Computed values

With PBEsol on HSE06 geometries, we obtain for the W-Y pair (WHf–YZr) in ordered Hf₀.₅Zr₀.₅O₂ (Pc) (polar orthorhombic phase, Hf and Zr on alternating (001) planes, -1 charge state, spin S = 1, ≈C1 symmetry) a total spin-up minus spin-down population of the Hf atoms of 0.05 electrons, a total spin-up minus spin-down population of the O atoms of 0.48 electrons, a total spin-up minus spin-down population of the W atoms of 1.37 electrons, a total spin-up minus spin-down population of the Y atoms of 0.01 electrons and a total spin-up minus spin-down population of the Zr atoms of 0.10 electrons.
With r²SCAN with a full core hole, we obtain for the O atom (of those within 4 Å) whose 1s level changes most at an O vacancy (charge 0) in a-InGaZnO₄ (low density, 5.53 g/cc) (remark: such values missed their lab check; a learned potential made the glass; some sites may ionize in a larger cell; some sites include a lasting rearrangement of the glass) a centroid of the O K-edge X-ray absorption spectrum from 528 to 548 eV, broadened by 1 eV, aligned to the experimental peak of ZnO and averaged over the 5 O sites coordinated by 2 Ga and 1 Zn of 538.76 eV, a centroid of the O K-edge X-ray absorption spectrum from 528 to 548 eV, broadened by 1 eV, aligned to the experimental peak of ZnO and averaged over the 5 O sites coordinated by 2 In and 1 Ga of 538.36 eV, a centroid of the O K-edge X-ray absorption spectrum from 528 to 548 eV, broadened by 1 eV, aligned to the experimental peak of ZnO and averaged over the 4 O sites coordinated by 1 In and 2 Ga of 538.69 eV, a centroid of the O K-edge X-ray absorption spectrum between 528 and 548 eV, broadened by 1 eV, aligned to the experimental peak of ZnO and averaged over the 7 sites where O is coordinated by 1 In, 1 Ga and 1 Zn of 538.62 eV, a chemical shift of the O K-edge NEXAFS onset from the same atom's defect-free value, mean across 32 sites of -0.29 eV and a chemical shift of the O K absorption edge onset relative to the same atom with no defect (bottom of the range over 32 sites) of -1.24 eV.
With r²SCAN on r²SCAN+rVV10 geometries, we obtain for a Si atom (in C2H6ClSi; bonded to 2 C and Cl, and to C of the surface) of reacted SiMe3Cl (split into C2H6ClSi (on C) and CH3 (on C)) on unpassivated diamond (100) 2×1 with symmetric dimers (adsorbate coverage of 0.99 per nm²) (remark: other products may be lower) a ground-state q_Bader(Si) of 2.74 e, a Bader charge of Si with the core hole (hole charge included) of 1.67 e and a ΔN_Bader of the adsorbate (core-hole state minus ground state, overestimates charge transfer) of 0.71.
With r²SCAN molecular dynamics, we obtain for the recoil ejection of H from the surface of H/W(110) at a coverage of 10.6 atoms/nm² (PKA: outermost H with 3 H–W bonds to the surface, direction: outward normal, cell: 0.85 nm², temperature: 0 K) (remark: this method missed its lab check on differences between elements' cohesive energies) a recoil ejection threshold of 3.36 eV and a recoil threshold in units of the frozen-atom removal energy of 1.04.
With HSE06 ΔSCF, we obtain for an O atom (bonded to 3 In at 2.16 to 2.39 Å and 1 Hf at 2.19 Å; 4.6 Å from the defect's centre; 1.1 Å into the amorphous In3GaZn2O8 from the interface) at an O vacancy (charge 0; 0.5 Å into the amorphous In3GaZn2O8 from the interface) in a stack of amorphous HfO2 on amorphous In3GaZn2O8 (remark: atoms' shifts narrowly missed their lab check; one small model of the interface) an O 1s binding energy shift relative to the average inside the defect-free amorphous In₃GaZn₂O₈ of 0.11 eV.
Calculations on the aqueous cleavage of the Si-O bond of SiF3-OSi(OH)3 (a cluster model of SiO2) by acid hydrolysis with H3O⁺ (6 further explicit waters, etchant at 1 mol/L, associative path) with ωB97M-V/SMD//B3LYP-D4 (remark: this method missed its lab check; no saddle was found, so a constrained structure stands in for it; probably too high, as the hydronium must stay beside the bond) yield a ΔEel(separated reactants → TS1, Si–O formation + H transfer) of -28.4 kJ/mol.
With rev-vdW-DF2//r²SCAN+rVV10, we obtain for the etch step *SnBr + HBr(g) → *SnBr-Br + H (on 1 O) (HBr splitting its H-Br bond; once the site has reacted with 1 HBr) on pristine rutile SnO₂(110) (A_cell = 1.29 nm²) (remark: not checked against measurements; a higher saddle may lie on the way; sensitive to the slab's thickness; the saddle covers only a later part of the step) an Ea (from the adsorbed state) of 0.25 eV, a transition-state energy relative to the separated reactants of -0.09 eV and an overall forward barrier (maximum energy rise between any two states in reaction order) of 0.25 eV.
Calculations on TaBr₅* → TaBr₄* + Br* on the Si-terminated TaSi₂(10-12) surface with 6.5 CH₃/nm² preadsorbed (slab cell with a surface area of 1.53 nm²) with harmonic transition-state theory on rev-vdW-DF2 (remark: this method missed its lab check on clean surfaces' barriers; the saddle has no imaginary mode on a rigid slab; the surface itself rearranges; the layer rearranges into a higher form than its reference, and a lower one may exist; getting through the layer probably has a higher barrier; may be too fast, as any rise to the separated fragments isn't counted) yield a log10 of the probability of reaction per impinging gas molecule at 300 °C, provided the layer does not block it of -4.6.
Calculations on P on Si's site next to Ti on Si's site in 4H-SiC (P63mc) (4H polytype, charge +1, C1 symmetry, atom: the defect's P, with 4 C as neighbours) with r2SCAN yield an Einstein frequency along the stiffest axis (all other atoms fixed) of 531 cm^-1, a single-atom vibrational frequency along the axis of intermediate stiffness with all other atoms frozen of 513 cm^-1 and an Einstein-oscillator wavenumber ν̃_E for one atom vibrating along its axis of smallest force constant in an otherwise rigid lattice of 507 cm^-1.
With RPBE on r²SCAN geometries, we obtain for Zn on Ti's site in TiTaN2 (I41/amd) (an ordered alloy) (remark: not checked against measurements) a dissolution energy of Zn with elemental bulk Zn and Ti as reference states of 3.38 eV.
With r²SCAN+rVV10, we obtain for a Cl atom (bonded to Hf, and to Ga of the surface) of intact adsorbed HfCl4 on bare In₀.₅Ga₀.₅As (110) substrate (adsorbate coverage of 0.69 per nm²) (remark: the alloy is an ordered stand-in) a Cl–Hf bond length of 2.50 angstrom, a Cl–Ga bond length to the surface of 2.50 angstrom and a z − z(top heavy atom of the adsorbate-free surface) of 1.2 angstrom.
With rev-vdW-DF2, we obtain for the band of the O-H stretch of weakly hydrogen-bonded OH bonded to Si (the lower in wavenumber of 2 such; 3 modes per cell) at the reacting site before the step O-SiMe3* + Al2Me6 → O-Al2Me5* + SiMe4 (earlier: SiMe3(NMe2) binds at O-H and loses NMe2 as HNMe2) on hydroxylated (101) face of α-cristobalite SiO₂ with 4.9 OH nm⁻² present as single silanols (1.6 nm² per periodic cell) (remark: not checked against measurements) an absolute IR intensity A per cell (E-field perpendicular to the surface) of 43 km/mol.
With PBEsol on HSE06 geometries, we obtain for the Si-O pair (Si_{Hf}–Oᵢ) in ferroelectric orthorhombic hafnium oxide (charge -1, spin 1/2, about C1 symmetry, nucleus: O with 1 Si at 1.76 Å, 1 O at 1.98 Å and 2 Hf at 2.13 to 2.26 Å, part of the defect and with the most spin) (remark: this charge is never the stable one; the electron may be partly the host's own; the sign means little, as η is near 1) an oxygen-17 quadrupole coupling constant (QCC) of -4.70 MHz.
Calculations on gaseous MoF5(NCO) (name: pentafluoro(isocyanato)molybdenum) with binary-encounter-Bethe (BEB) theory on G0W0 levels//ωB97X-D3(BJ) (remark: not checked against measurements) yield a σ_max (total electron-impact ionization) of 14.2 Å² and an electron ionization (EI) cross-section peak energy of 110 eV.
Calculations on a Cl atom (in Cl3Mo; bonded to Mo) of reacted MoCl5 (split into Cl3Mo (on Si) and 2 × Cl (on Si)) on bare Si(100), with buckled dimers (p(2×2)) (coverage 0.85 per nm²) with HSE06 ΔSCF on r²SCAN+rVV10 geometries (remark: its lab check passed, but had no case like this; other products may be lower) yield a Cl 2p3/2 core-level binding energy (CLBE, from the surface's pre-adsorption vacuum level, aligned to one measured peak) of 202.83 eV.
With r²SCAN+rVV10, we obtain for a single Pt adatom on β-Si3N4(10-10) with 4.5 NH2 and 4.5 NH per nm² (adsorption only, no surface reaction) (remark: this method missed its lab check; an atom lies within the surface) an adsorption energy relative to the isolated gas-phase atom (positive = exothermic) of 2.75 eV.
Calculations on Re on Zn's site in wurtzite ZnO (P63mc) (charge +2, spin 3/2, about Cs symmetry, nucleus: Zn with 4 O at 1.90 to 2.15 Å, 3.02 Å from the atom with the most spin) with DD-PBE0 on HSE06 geometries (remark: the isotropic part lacks core polarization) yield a ⁶⁷Zn isotropic hyperfine interaction A_iso of 6.56 MHz and a b(⁶⁷Zn) (hyperfine convention A∥ = a + 2b) of 0.17 MHz.
With rev-vdW-DF2, we obtain for the band of the Al-N stretch of NH2 bonded to Al and Hf (one mode per cell) at the reacting site after the step N-H* + Hf(NMe2)4 → N-Hf(NMe2)3* + HNMe2 on AlN(10-10), with one NH2 on each top Al and one H on each top N (0.9 nm² cell) (remark: the product may have lower forms) a harmonic vibrational frequency of 666 cm^-1.
Calculations on an O atom (bonded to 2 Si at 1.64 to 1.66 Å with an angle of 137°; 1.7 Å from the defect's centre; 1.9 Å into the amorphous SiO2 from the interface) at a Si dangling bond (backed by two O and one Si) (charge 0; spin moment 1 μB; 1.4 Å into the amorphous SiO2 from the interface) in a stack of SiO₂/Si(111) stack with PBEsol ΔSCF on HSE06 geometries (remark: atoms' shifts narrowly missed their lab check; one small model of the interface) yield an oxygen 1s chemical shift excluding final-state screening, referred to the average photoemission line inside the amorphous SiO₂ film without the defect of 0.29 eV and an O 1s final-state shift, referenced to the mean peak position in the interior of the pristine amorphous SiO₂ of -1.13 eV.
Calculations on an ordered monolayer of the alcohol C8H18O (R-OH → RO* + H*, R = octyl, H* on a surface anion) on uncoated MgO(100) substrate with optB88-vdW on rev-vdW-DF2 geometries (remark: this kind of calculation missed its lab check; at one density or more, protons moved, so the layer isn't quite the equation's product) yield an energetically most favorable coverage on a per-molecule basis (out of 3.25, 3.79 and 4.55) of 4.55 molecules/nm².
With harmonic transition-state theory on optB88-vdW//rev-vdW-DF2, we obtain for AlCl₃* dissociation into AlCl₂* and Cl* on Al-terminated Al₃Ti(110) with 6.4 preadsorbed I atoms per nm² (slab cell with a surface area of 1.4 nm²) (remark: the same calculation in rev-vdW-DF2 missed its lab check on clean surfaces' barriers; an adsorbed state may be short-lived; the layer has a lower arrangement that the search missed; the saddle has no imaginary mode on a rigid slab; getting through the layer probably has a higher barrier; the saddle is mainly another motion than the bond's breaking; may be too fast, as any rise to the separated fragments isn't counted) a log10 k_fwd (s⁻¹) at 200 °C of -5.5, a log10 k_fwd (s⁻¹) at 300 °C of -2.5 and a log10 k_fwd (s⁻¹) at 400 °C of -0.4.
Calculations on the product complex of the gas-phase protolysis Al(CH3CH(CH3)O)(CH3)2 + CH3SH → Al(CH3S)(CH3)2 + CH3CH(CH3)OH (singlet) with ωB97X-D3(BJ) yield an entropy minus the summed entropies of the isolated reactants, all at 1 bar and 298 K of -182.1 J/(mol K) and a Hirshfeld partial charge summed over the first reactant's atoms of 0.05 e.
With r²SCAN with half a core hole, we obtain for an O atom (neighbours Zn at 1.93 Å (which has 3 O), Zn at 1.94 Å (4 O), Zn at 2.01 Å (4 O), Zn at 2.13 Å (4 O); 1.95 Å from the defect) at an O vacancy (charge +2; the missing O was bonded to 4 Zn; nearest metals Zn at 2.1 Å, Zn at 2.4 Å, Zn at 2.5 Å, Zn at 3.1 Å and Zn at 3.2 Å) in amorphous ternary oxide containing indium and zinc in a mole ratio of 1 to 5 (remark: such values missed their lab check; a learned potential made the glass; includes a lasting rearrangement of the glass) an O K-edge absorption onset shift relative to the same atom without the defect of 0.17 eV and an O K-edge XANES centroid shift (same atom, with defect minus without) of -0.40 eV.
Calculations on the reaction TiCpCl3* + SiH3* → TiCpCl2* + SiH3Cl* on Si-terminated C49-TiSi2(021) (axes a < c < b) with harmonic transition-state theory on r²SCAN+rVV10//rev-vdW-DF2 (remark: the same calculation in rev-vdW-DF2 missed its lab check on barriers; an adsorbed state has a lower form, perhaps behind a barrier; a lower minimum lies just before the saddle; only an estimate, as no saddle converged) yield a log10 of the forward rate constant in s⁻¹ at 200 °C, per site at unit coverages of -2.6, a log10 of the forward rate constant in s⁻¹ at 300 °C, per site at unit coverages of 0.1 and a log10 of the forward rate constant in s⁻¹ at 400 °C, per site at unit coverages of 2.0.
With DD-PBE0, we obtain for H_O (one H on an O site) in amorphous In-Sn-Zn oxide with In:Sn:Zn = 1:1:1 (mean value over the sites) (remark: a learned potential made the glass; not checked against measurements; in r2SCAN it would probably ionise first at some sites) a smallest single-jump barrier for metal-bonded H to form a hydroxyl group, charge state +1 of 1.22 eV and a lowest barrier for a single H hop between metal atoms, charge state +1 of 2.04 eV.
With harmonic transition-state theory on r²SCAN+rVV10//rev-vdW-DF2, we obtain for the reaction CO* → C* + O* on Mo(110) precovered with 6.2 Br per nm² (1.12 nm² cell) (remark: the same calculation in rev-vdW-DF2 missed its lab check on clean surfaces' barriers; the barrier may be too high, as the path starts above the reactants' lowest state; any barrier to entering the layer is left out) a log10 of the probability of reaction per impinging gas molecule at 300 °C, provided the layer does not block it of 0.0.
Calculations on an Mg_Al + V_N complex at the (11-20)-plane 180° domain wall in wurtzite AlN (armchair inversion domain wall, net defect charge +2, positions (0.333, 0.667, 0) and (-0.333, 0.333, 0) in the non-polar parent unit cell, 107 Å² of wall per defect pair) with HSE06 on r²SCAN+rVV10 geometries (remark: not checked against measurements; uncorrected for its images' field, which can attract the wall) yield an Eb to the domain wall (positive if attractive) of 0.296 eV and an absolute value of the defect energy difference between the two domains of 0.000 eV.
Calculations on the O atom (of those within 4 Å) whose 1s level changes most at an O vacancy holding two H (charge 0) in amorphous ternary oxide containing indium and gallium in a mole ratio of 1 to 1 with LAK on r²SCAN geometries (remark: such values missed their lab check; a learned potential made the glass; some sites include a lasting rearrangement of the glass) yield a mean absolute ¹⁷O NQCC (C_Q) of 8 oxygen sites of 3.57 MHz, a ¹⁷O C_Q magnitude (min of 8 sites) of 1.72 MHz, a largest absolute ¹⁷O quadrupole coupling constant C_Q among 8 sites of 5.54 MHz and a ¹⁷O NQCC (C_Q) magnitude scatter (1σ, N = 8 sites) of 1.20 MHz.
With transition-state theory on RPBE with r²SCAN+rVV10's prefactor, we obtain for isolated Mn(ads) at step B (triangular microfacet) of Re(0001) (remark: the same calculation in r2SCAN+rVV10 missed its lab check on barriers; only a scale, as the barrier is under 3 kT) an adatom jump rate per path on the terrace at 100 °C of 1.1e+11 s⁻¹, an adatom jump rate per path on the terrace at 250 °C of 2.4e+11 s⁻¹ and an adatom jump rate per path on the terrace at 400 °C of 3.7e+11 s⁻¹.
With ωB97X-D3(BJ), we obtain for the reaction of MoO₂I₂ with SiHCl₃ to form MoO₂(SiCl₃)I and HI in the gas phase a Mo–I bond distance (reacting bond, first reactant) of 2.57 angstrom, a Mayer bond order of the reacting Mo-I bond in the first reactant of 1.12, a q_Hirshfeld(Mo) in the first reactant of 0.75 e, a bond distance d(H–Si) (reactant 2, reacting bond) of 1.47 angstrom and a Mayer bond order (MBO) of the reactive H–Si bond in the second reactant of 0.94.
Calculations on a Zn atom (bonded to 4 O; 3.19 Å from the defect) at interstitial H (charge -1; as H on metal; nearest metals Ga at 1.7 Å, In at 1.9 Å, Zn at 2.8 Å, Zn at 2.9 Å and Zn at 3.2 Å) in non-crystalline In–Ga–Zn oxide with [In]:[Ga]:[Zn] = 1:1:2 with LAK on r²SCAN geometries (remark: such values missed their lab check; a learned potential made the glass; usually not the lowest form at this charge) yield a C_Q(⁶⁷Zn) of -29.9 MHz.
With r²SCAN on r²SCAN+rVV10 geometries, we obtain for one He atom in amorphous La2Si2O7 (remark: not checked against measurements; a learned potential made the glass) an energy barrier for permeation from the gas phase to the highest saddle point on the most favourable path through the glass, median across 5 simulation cells of 0.96 eV and an energy barrier for diffusion along the easiest path through the glass (highest point minus lowest-energy site, median of 5 supercells) of 0.92 eV.